Computed values

wet-etch step in which HF in water breaks the Si(OH)2-Si bond on a Si(100)-like edge of the H-capped Si10 cage, 3 added explicit waters, c(etchant) = 1 mol/L, along the associative path
functional: r2SCAN-D4/SMD//B3LYP-D4
remark: this method missed its lab check; the vibrations don't confirm a saddle
largest free energy barrier at 25 °C measured from the reactants or any preceding minimum: 54.6 kJ mol⁻¹
log10 of the pseudo-first-order Eyring rate constant per bond in s⁻¹ at 25 °C and 1 mol/L etchant: 3.2

the aqueous cleavage of the Al-O bond of Al(OH)2(H2O)-OSi(OH)3 (a cluster model of a silicate of Al) by H3PO4, 3 further explicit waters, etchant at 1 mol/L, a path on which the metal first binds the new group
functional: ωB97M-V/C-PCM//B3LYP-D4
remark: this method missed its lab check; the metal has fewer neighbors than in many solids, so may react far more easily than its film; the metal may hold too few waters; ωB97M-V's barriers on metals are below measured ones; forms with a further bridge, which can be much lower, were left out
largest free energy barrier at 25 °C measured from the reactants or any preceding minimum: 49.1 kJ mol⁻¹
log10 of the pseudo-first-order Eyring rate constant per bond in s⁻¹ at 25 °C and 1 mol/L etchant: 4.2

Si–O bond-breaking reaction of the SiO2 model cluster Si(OH)3-OSiH3 with HO2⁻ (O–O bond retained) in water, 3 added explicit waters, c(etchant) = 1 mol/L, along the associative path
functional: DLPNO-CCSD(T)/CBS//B3LYP-D4 plus ωB97M-V/SMD solvation
remark: this method missed its lab check
largest free energy barrier at 25 °C measured from the reactants or any preceding minimum: 68.2 kJ mol⁻¹
log10 of the pseudo-first-order Eyring rate constant per bond in s⁻¹ at 25 °C and 1 mol/L etchant: 0.8

Si–Si bond rupture in aqueous medium with HF2⁻ as the etching species (silicon represented by the cluster SiH(SiH3)2–SiH3), 3 added explicit waters, c(etchant) = 1 mol/L, along the associative path
functional: r2SCAN-D4/SMD//B3LYP-D4
remark: this method missed its lab check
largest free energy barrier at 25 °C measured from the reactants or any preceding minimum: 113.0 kJ mol⁻¹
log10 of the pseudo-first-order Eyring rate constant per bond in s⁻¹ at 25 °C and 1 mol/L etchant: -7.0

cleavage of the Si–O bond by aqueous OH⁻ in the Si(OSiH3)(OH)F-OSiH3 cluster model of SiO2, with 3 extra explicit water molecules and 1 M etchant, via an associative route other than the lowest route identified
functional: ωB97M-V/SMD//B3LYP-D4
remark: this method missed its lab check
largest free energy barrier at 25 °C measured from the reactants or any preceding minimum: 62.9 kJ mol⁻¹

reaction of aqueous HF with SiH2(GeH3)-H (a cluster model of SiGe) that breaks the Si-H bond, 3 added explicit waters, c(etchant) = 1 mol/L, along the associative path
functional: PBE0-D3(BJ)/SMD//B3LYP-D4
remark: this method missed its lab check
largest free energy barrier at 25 °C measured from the reactants or any preceding minimum: 76.7 kJ mol⁻¹
log10 of the pseudo-first-order Eyring rate constant per bond in s⁻¹ at 25 °C and 1 mol/L etchant: -0.6

wet-etch step in which F⁻(aq) cleaves the B-O bond of B(OH)F-OSi(OH)3 (model cluster for borosilicate glass), with 3 extra explicit water molecules and 1 M etchant, via an associative route other than the lowest route identified
functional: DLPNO-CCSD(T)/CBS//B3LYP-D4 plus ωB97M-V/SMD solvation
remark: this method missed its lab check
largest free energy barrier at 25 °C measured from the reactants or any preceding minimum: 108.6 kJ mol⁻¹

SiO2 etching in water (cluster Si(OH)3-OSi(OH)3, Si-O bond broken by 2 HF), associative mechanism, not the lowest pathway located, 3 additional explicit waters, preformed etchant complex at 1 mol/L
functional: r2SCAN-D4/SMD//B3LYP-D4
remark: this method missed its lab check
largest free energy barrier at 25 °C measured from the reactants or any preceding minimum: 43.4 kJ mol⁻¹

the aqueous cleavage of the Si-Br bond of SiH3-Br by HF2⁻, 3 further explicit waters, etchant at 1 mol/L, an alternative to the lowest path found, associative path
functional: PBE0-D3(BJ)/SMD//B3LYP-D4
remark: this method missed its lab check; rough, as a constrained structure stands in for a saddle
largest free energy barrier at 25 °C measured from the reactants or any preceding minimum: 35.4 kJ mol⁻¹

the aqueous cleavage of the Ge-Ge bond of Ge(SiH3)2(OH)-GeH3 (a cluster model of SiGe) by OH⁻, 3 further explicit waters, etchant at 1 mol/L, associative path
functional: ωB97M-V/C-PCM//B3LYP-D4
remark: this method missed its lab check; ωB97M-V's barriers for Ge and SiGe are far above those from measured etch rates
largest free energy barrier at 25 °C measured from the reactants or any preceding minimum: 82.3 kJ mol⁻¹
log10 of the pseudo-first-order Eyring rate constant per bond in s⁻¹ at 25 °C and 1 mol/L etchant: -1.6

aqueous-phase Si–N bond cleavage by H2O, assisted by H3PO4, at the Si(NH2)2-NH linkage of the ring Si(NH2)2NH(SiH2NH)2 (cluster model of silicon nitride), with 3 extra explicit water molecules and 1 M etchant, via an associative route other than the lowest route identified
functional: LC-ωPBE-D3(BJ)/SMD//B3LYP-D4
remark: this method missed its lab check; ωB97M-V's Si-N barriers are far below those from measured etch rates
largest free energy barrier at 25 °C measured from the reactants or any preceding minimum: 70.2 kJ mol⁻¹

Si–Si bond cleavage in the silicon cluster model Si(SiH3)(OH)2-SiH3 by two HF molecules in aqueous solution, associative mechanism, not the lowest pathway located, 3 additional explicit waters, preformed etchant complex at 1 mol/L
functional: DLPNO-CCSD(T)/CBS//B3LYP-D4 plus ωB97M-V/SMD solvation
remark: this method missed its lab check
largest free energy barrier at 25 °C measured from the reactants or any preceding minimum: 92.0 kJ mol⁻¹

H3O⁺-mediated Ge–Si bond hydrolysis in Ge(SiH3)(OH)2–SiH3 (SiGe cluster model) in aqueous solution, 3 extra explicit H2O, [etchant] = 1 M, direct route, no adduct
functional: ωB97M-V/SMD//B3LYP-D4
remark: this method missed its lab check; probably too high, as the hydronium must stay beside the bond; ωB97M-V's barriers for Ge and SiGe are far above those from measured etch rates
largest free energy barrier at 25 °C measured from the reactants or any preceding minimum: 193.7 kJ mol⁻¹
log10 of the pseudo-first-order Eyring rate constant per bond in s⁻¹ at 25 °C and 1 mol/L etchant: -21.1
log k_2 (Eyring, per bond, k_2 in M⁻¹ s⁻¹, 25 °C, infinite dilution): -21.1

SiH2(SiH3)-Br + H2O (aqueous Si-Br cleavage assisted by HF, cluster model of halogen-etched Si), plus 3 explicit H2O, etchant conc. 1 M, proceeding directly with no adduct on a path other than the lowest found
functional: PBE0-D3(BJ)/SMD//B3LYP-D4
remark: this method missed its lab check; rough, as a constrained structure stands in for a saddle
largest free energy barrier at 25 °C measured from the reactants or any preceding minimum: 41.4 kJ mol⁻¹

breaking of the Si-O bond in a cluster model of SiO2, SiF3-OSi(OH)3, on reaction with NH3 in the aqueous phase, 3 added explicit waters, c(etchant) = 1 mol/L, along the associative path
functional: ωB97M-V/SMD//B3LYP-D4
remark: this method missed its lab check
overall free-energy barrier ΔG‡ (25 °C, largest climb from the reactants or any earlier minimum, even an off-pathway one): 72.8 kJ mol⁻¹
log10 of the pseudo-first-order Eyring rate constant per bond in s⁻¹ at 25 °C and 1 mol/L etchant: 0.0
log k_2 (Eyring, per bond, k_2 in M⁻¹ s⁻¹, 25 °C, infinite dilution): 8.5

the aqueous cleavage of the Si-Si bond of SiH2(OH)-Si(SiH3)3 (a cluster model of silicon) by HF, 3 further explicit waters, etchant at 1 mol/L, associative path
functional: PBE0-D3(BJ)/SMD//B3LYP-D4
remark: this method missed its lab check
largest free energy barrier at 25 °C measured from the reactants or any preceding minimum: 53.3 kJ mol⁻¹
log10 of the pseudo-first-order Eyring rate constant per bond in s⁻¹ at 25 °C and 1 mol/L etchant: 3.5

cleavage of the Si–O bond by aqueous H2PO4⁻ in the Si(OSiH3)2F-OSiH3 cluster model of SiO2, with 3 extra explicit water molecules and 1 M etchant, via an associative route other than the lowest route identified
functional: ωB97M-V/SMD//B3LYP-D4
remark: this method missed its lab check
largest free energy barrier at 25 °C measured from the reactants or any preceding minimum: 51.9 kJ mol⁻¹

aqueous oxidation of the Ge-Si bond of GeH-Si at a corner of a ten-atom cage cut from silicon and capped with H, as on a (111) face, with Si elsewhere (a cluster model of SiGe) by HO2⁻, 3 additional explicit water molecules, 1 M etchant, stepwise oxidation
functional: r2SCAN-D4/SMD//B3LYP-D4
remark: this method missed its lab check; ωB97M-V's barriers for Ge and SiGe are far above those from measured etch rates
largest free energy barrier at 25 °C measured from the reactants or any preceding minimum: 41.3 kJ mol⁻¹
log10 of the pseudo-first-order Eyring rate constant per bond in s⁻¹ at 25 °C and 1 mol/L etchant: 5.6

cleavage of the Ge–Te bond by aqueous OH⁻ in the GeH2(OH)-TeGeH3 cluster model of GeTe, with 3 extra explicit water molecules and 1 M etchant, via an associative route other than the lowest route identified
functional: ωB97M-V/SMD//B3LYP-D4
remark: this method missed its lab check
largest free energy barrier at 25 °C measured from the reactants or any preceding minimum: 48.0 kJ mol⁻¹

aqueous cleavage of the Sn-O bond of Sn(OH)3-OZn(OH)(H2O)2 (a cluster model of an oxide of In, Ga, Zn or Sn, such as IGZO or ITO) by H2O2 (keeping its O-O bond), 3 additional explicit water molecules, 1 M etchant, alternative to the lowest pathway found, incoming group binds to the metal first
functional: PBE0-D3(BJ)/SMD//B3LYP-D4
remark: this method missed its lab check; the metal has fewer neighbors than in many solids, so may react far more easily than its film; the metal may hold too few waters; ωB97M-V's barriers on metals are below measured ones; forms with a further bridge, which can be much lower, were left out
largest free energy barrier at 25 °C measured from the reactants or any preceding minimum: 40.7 kJ mol⁻¹

OH⁻-induced splitting of the Si–Si linkage in Si(OH)3-SiH3 (a molecular model of silicon) in water with N(CH3)4⁺ present, with 3 extra water molecules treated explicitly, 1 mol L⁻¹ preassembled etchant, via an associative pathway
functional: PBE0-D3(BJ)/SMD//B3LYP-D4
remark: this method missed its lab check
largest free energy barrier at 25 °C measured from the reactants or any preceding minimum: 58.1 kJ mol⁻¹
log10(k_Eyring/s⁻¹) per bond at 25 °C with 1 mol/L pre-associated etchant: 2.6

aqueous oxidation of the Si-Si bond of Si(OSiH3)2(SiH3)-SiH3 (a cluster model of silicon under its native oxide) by peracetic acid, 3 additional explicit water molecules, 1 M etchant, stepwise oxidation
functional: r2SCAN-D4/SMD//B3LYP-D4
remark: this method missed its lab check
largest free energy barrier at 25 °C measured from the reactants or any preceding minimum: 64.2 kJ mol⁻¹
log10 of the pseudo-first-order Eyring rate constant per bond in s⁻¹ at 25 °C and 1 mol/L etchant: 1.5

aqueous cleavage of the Si-C bond of Si(OH)3-C≡CH (a cluster model of a low-k film, as made or after a plasma) by acid hydrolysis with H3O⁺, 3 added explicit waters, c(etchant) = 1 mol/L, along the associative path
functional: ωB97M-V/C-PCM//B3LYP-D4
remark: this method missed its lab check; probably too high, as the hydronium must stay beside the bond
largest free energy barrier at 25 °C measured from the reactants or any preceding minimum: 155.5 kJ mol⁻¹
log10 of the pseudo-first-order Eyring rate constant per bond in s⁻¹ at 25 °C and 1 mol/L etchant: -14.4

aqueous-phase scission by HF of the silicon–oxygen bond in SiF3-OPO(OH)2 (a cluster representing phosphorus-doped silica glass), with 3 extra explicit water molecules and 1 M etchant, via an associative route other than the lowest route identified
functional: ωB97M-V/SMD//B3LYP-D4
remark: this method missed its lab check; rough, as a constrained structure stands in for a saddle; a structure keeps a stray imaginary mode
largest free energy barrier at 25 °C measured from the reactants or any preceding minimum: 39.5 kJ mol⁻¹